First-principles data

* Ag2Pt3Zn in P4/mmm: r2SCAN meta-GGA ρ 15.47 g cm⁻³, mean nearest-neighbour distance 2.724 Å, cell length a 2.815 Å, unit-cell edge length c 11.73 Å, average distance from the Pt site to its 12 nearest neighbors 2.800 Å
* trigonal EuLaPd2Sb2 in P-3m1: HISS calculated bandgap 0.00 eV
* rhombohedral Zn2ScIn3O8 in R-3m: DFT-LDA average volume per atom 12.2 Å^3/atom
* Hf6Nb2CrIn3 in Cmmm: PBEsol+DMFT largest lasting magnetic moment of any d shell in the paramagnetic regime 0.599 μB, maximum equal-time d-shell moment 2.035 μB, quasiparticle mass enhancement 1/Z 1.148